Computed values

CCSD(T)//PBE0-D3(BJ) gives the gas-phase reaction WF5(NMe2) → WF5 + NMe2 (remark: not checked against measurements) a bond dissociation enthalpy at 298 K of 316.2 kJ/mol.
ωB97M-V//PBE0-D3(BJ) gives the gas-phase reaction Be(OH)2 → Be(OH) + OH (remark: not checked against measurements) a bond dissociation enthalpy at 298 K of 582.8 kJ/mol, a Gibbs energy of reaction at 298 K and 1 bar of 540 kJ/mol, a Gibbs energy of reaction at 500 K and 1 bar of 511 kJ/mol and a Gibbs energy of reaction at 700 K and 1 bar of 483 kJ/mol.
CCSD(T)//PBE0-D3(BJ) gives the gas-phase reaction Cu(nacnac)(NH3) → Cu(nacnac) + NH3 (nacnac: N,N'-dimethyl-2,4-pentanediiminato) a bond dissociation enthalpy at 298 K of 66.8 kJ/mol.
r2SCAN-D4//PBE0-D3(BJ) predicts that the gas-phase reaction Si(NH2)3(NMe2) → Si(NH2)3 + NMe2 (remark: not checked against measurements) has a bond dissociation enthalpy at 298 K of 377.6 kJ/mol.
CCSD(T)//PBE0-D3(BJ) gives the gas-phase reaction Zr(NMe2)(OH)3 → Zr(OH)3 + NMe2 (remark: not checked against measurements) a bond dissociation enthalpy at 298 K of 359.0 kJ/mol.
ωB97M-V//PBE0-D3(BJ) gives the gas-phase reaction CuCp(NCMe) → CuCp + MeCN (NCMe: acetonitrile) (remark: this method missed its lab check; unsure, as CCSD(T) disagrees) a bond dissociation enthalpy at 298 K of 133.9 kJ/mol, a Gibbs energy of reaction at 298 K and 1 bar of 91 kJ/mol, a Gibbs energy of reaction at 500 K and 1 bar of 59 kJ/mol and a Gibbs energy of reaction at 700 K and 1 bar of 27 kJ/mol.
PBE0-D3(BJ) predicts that the gas-phase reaction GaMe2(OH) → GaMe2 + OH (remark: not checked against measurements) has a bond dissociation enthalpy at 298 K of 441.2 kJ/mol and a reaction entropy at 298 K and 1 bar of 147 J/(mol K).
r2SCAN-D4//PBE0-D3(BJ) gives the gas-phase reaction Ti(NMe2)4 → Ti(NMe2)3 + NMe2 (remark: not checked against measurements) a bond dissociation enthalpy at 298 K of 323.8 kJ/mol.
CCSD(T)//PBE0-D3(BJ) predicts that the gas-phase reaction WBr4 → WBr3 + Br has a bond dissociation enthalpy at 298 K of 307.7 kJ/mol.
CCSD(T)//PBE0-D3(BJ) predicts that the gas-phase reaction AlMe2 → AlMe + Me (remark: not checked against measurements) has a bond dissociation enthalpy at 298 K of 177.5 kJ/mol.
ωB97M(2)//PBE0-D3(BJ) predicts that the gas-phase reaction B(vinyl)3 → B(vinyl)2 + vinyl (remark: not checked against measurements) has a bond dissociation enthalpy at 298 K of 465.2 kJ/mol.
ωB97M(2)//PBE0-D3(BJ) predicts that the gas-phase reaction PH2Et → PH2 + Et has a bond dissociation enthalpy at 298 K of 298.0 kJ/mol.
ωB97M-V//PBE0-D3(BJ) predicts that the gas-phase reaction SiF3I → SiF2I + F has a bond dissociation enthalpy at 298 K of 653.3 kJ/mol, a Gibbs energy of reaction at 298 K and 1 bar of 607 kJ/mol, a Gibbs energy of reaction at 500 K and 1 bar of 575 kJ/mol and a Gibbs energy of reaction at 700 K and 1 bar of 543 kJ/mol.
ωB97M(2)//PBE0-D3(BJ) gives the gas-phase reaction Ge(NMe2) → Ge + NMe2 (remark: not checked against measurements) a bond dissociation enthalpy at 298 K of 313.2 kJ/mol.
r2SCAN-D4//PBE0-D3(BJ) predicts that the gas-phase reaction In(SH)3 → In(SH)2 + SH (remark: not checked against measurements) has a bond dissociation enthalpy at 298 K of 289.0 kJ/mol.
CCSD(T)//PBE0-D3(BJ) predicts that the gas-phase reaction TaEtCl4 → TaEtCl3 + Cl has a bond dissociation enthalpy at 298 K of 372.6 kJ/mol.
ωB97M-V//PBE0-D3(BJ) gives the gas-phase reaction GaF2(OH) → GaF(OH) + F (remark: not checked against measurements) a bond dissociation enthalpy at 298 K of 504.6 kJ/mol, a Gibbs energy of reaction at 298 K and 1 bar of 464 kJ/mol, a Gibbs energy of reaction at 500 K and 1 bar of 436 kJ/mol and a Gibbs energy of reaction at 700 K and 1 bar of 408 kJ/mol.
ωB97M-V//PBE0-D3(BJ) gives the gas-phase reaction AlBr3(AsH3) → AlBr3 + AsH3 (remark: this method missed its lab check) a bond dissociation enthalpy at 298 K of 57.2 kJ/mol, a Gibbs energy of reaction at 298 K and 1 bar of 15 kJ/mol, a Gibbs energy of reaction at 500 K and 1 bar of -16 kJ/mol and a Gibbs energy of reaction at 700 K and 1 bar of -46 kJ/mol.
r2SCAN-D4//PBE0-D3(BJ) predicts that the gas-phase reaction Ru(dmamp)2 → Ru(dmamp) + dmamp (dmamp: 1-dimethylamino-2-methyl-2-propoxo) (remark: not checked against measurements; a ground state's spin is unsure) has a bond dissociation enthalpy at 298 K of 476.7 kJ/mol.
ωB97M-V//PBE0-D3(BJ) gives the gas-phase reaction GeMe3(NMe2) → GeMe3 + NMe2 (remark: not checked against measurements) a bond dissociation enthalpy at 298 K of 314.9 kJ/mol, a Gibbs energy of reaction at 298 K and 1 bar of 259 kJ/mol, a Gibbs energy of reaction at 500 K and 1 bar of 221 kJ/mol and a Gibbs energy of reaction at 700 K and 1 bar of 183 kJ/mol.
r2SCAN-D4//PBE0-D3(BJ) gives the gas-phase reaction WF5I → WF5 + I a bond dissociation enthalpy at 298 K of 205.2 kJ/mol.
ωB97M(2)//PBE0-D3(BJ) gives the gas-phase reaction Rh(CO)3(NO) → Rh(CO)2(NO) + CO (remark: not checked against measurements) a bond dissociation enthalpy at 298 K of 107.2 kJ/mol.
PBE0-D3(BJ) gives the gas-phase reaction SnCl3(OtBu) → SnCl3 + OtBu (remark: not checked against measurements) a bond dissociation enthalpy at 298 K of 291.3 kJ/mol and a reaction entropy at 298 K and 1 bar of 184 J/(mol K).
r2SCAN-D4//PBE0-D3(BJ) gives the gas-phase reaction TeEtCl → TeCl + Et (remark: spin-orbit coupling is treated only roughly) a bond dissociation enthalpy at 298 K of 193.6 kJ/mol.